Simulation summary

Q: What does DFT (PBEsol) give for CsRbNa4Ag6P4 (P2/m)?
A: The atomic volume is 23.5 Å^3/atom.

Task: estimate the r²SCAN+D3(BJ) result for TaW2SnS8 (Cm).
Answer: atomic volume 19.5 Å^3/atom